[DFT (LDA)] tetragonal Co3Ir2 [I4/mmm]: net magnetic moment μ = 0.86 μ_B/atom
[DFT (r2SCAN)] L12 PdFe3 [Pm-3m]: net magnetic moment μ = 2.30 μ_B/atom
[N12] tetragonal V4Mn5Ti3Zr4 [I4mm]: net magnetic moment μ = 0.00 μ_B/atom
[HSE06+D3(BJ)] tetragonal RuMnSe2 [P-4m2] (remark: doubtful): net magnetic moment μ = 0.38 μ_B/atom
[DFT (r2SCAN)] orthorhombic VLaSrO4 [Cmcm]: net magnetic moment μ = 0.29 μ_B/atom
[PBEsol+D4] UPS [P4/nmm], (100) surface, 5.6 Å film: net magnetic moment μ = 0.69 μ_B/atom
[HSEsol] NdN [Fm-3m], (110) surface, 3.5 Å film: net magnetic moment μ = 1.50 μ_B/atom
[hybrid DFT (HSE06)] tetragonal Cr2La3N6 [I4/mmm] (remark: doubtful): net magnetic moment μ = 0.26 μ_B/atom
[hybrid DFT (HSE06)] orthorhombic Al5Rh6Mn [Cmmm], (010) slab, t_film = 12.6 Å: net magnetic moment μ = 0.41 μ_B/atom
[optB88-vdW] tetragonal In4Rh5Mn [P4/mmm]: net magnetic moment μ = 0.45 μ_B/atom
[DFT (r2SCAN)] tetragonal Ni6MnTa [P4/mmm]: net magnetic moment μ = 0.60 μ_B/atom
[DFT-PBEsol] tetragonal MoCs2OBr5 [I4mm], (100) slab, t_film = 3.7 Å: net magnetic moment μ = 0.11 μ_B/atom
[DFT-PBEsol] orthorhombic V3C [Pmmn], (100) slab, t_film = 6.2 Å: net magnetic moment μ = 0.25 μ_B/atom
[DFT (LDA)] orthorhombic VMgO3 [Cmcm], (010) slab, t_film = 20.3 Å: net magnetic moment μ = 0.20 μ_B/atom
[DFT (r2SCAN)] FeRh4Si2 [R-3m], (0001) surface, 13.3 Å film: net magnetic moment μ = 0.68 μ_B/atom
[hybrid DFT (HSE06)] monoclinic Ga3Co7 [C2/m]: net magnetic moment μ = 1.18 μ_B/atom
[r²SCAN+rVV10] monoclinic BiRuPb2O6 [P21/c], (001) slab, t_film = 4.2 Å (remark: not the ground state): net magnetic moment μ = 0.10 μ_B/atom
[DFT-PBEsol] KErTe2 [R-3m]: net magnetic moment μ = 0.70 μ_B/atom
[DFT-PBEsol] tetragonal NiFe7 [P4/mmm]: net magnetic moment μ = 2.18 μ_B/atom
[DFT (r2SCAN)] rhombohedral AuNiPd2 [R-3m], (11-20) slab, t_film = 5.5 Å: net magnetic moment μ = 0.37 μ_B/atom
[r²SCAN+rVV10] Fe7Co2 [P-3m1]: net magnetic moment μ = 2.45 μ_B/atom
[DFT-PBEsol] cubic HgTm [Pm-3m]: net magnetic moment μ = 0.63 μ_B/atom
[DFT (r2SCAN)] tetragonal Ga5VTi4 [P4/mmm], (101) slab, t_film = 8.1 Å (remark: doubtful): net magnetic moment μ = 0.27 μ_B/atom
[DFT-PBEsol] MnFe3Pt4Ni5 [Cm]: net magnetic moment μ = 1.28 μ_B/atom
[DFT-PBEsol] orthorhombic CoTi3Si2 [Pnnm], (100) slab, t_film = 12.6 Å: net magnetic moment μ = 0.14 μ_B/atom
[DFT-PBEsol] orthorhombic Hg2ZnCo3Zr3 [Amm2]: net magnetic moment μ = 0.04 μ_B/atom
[DFT (r2SCAN)] tetragonal ReZnPb2O6 [I4/m]: net magnetic moment μ = 0.10 μ_B/atom
[DFT-PBEsol] ferropseudobrookite (Ti2FeO5), (001) slab, t_film = 20.0 Å: net magnetic moment μ = 0.50 μ_B/atom
[DFT (LDA)] orthorhombic MoHfV2O8 [Cmm2], (010) slab, t_film = 10.0 Å: net magnetic moment μ = 0.24 μ_B/atom
[hybrid DFT (HSE06)] orthorhombic Ru2GdB2 [Fddd], (010) slab, t_film = 8.9 Å: net magnetic moment μ = 1.38 μ_B/atom
[hybrid DFT (HSE06)] tetragonal Sn2V [I4/mcm], (101) slab, t_film = 6.2 Å: net magnetic moment μ = 0.34 μ_B/atom
[DFT-PBEsol] Ru4AlGe5 [Amm2]: net magnetic moment μ = 0.08 μ_B/atom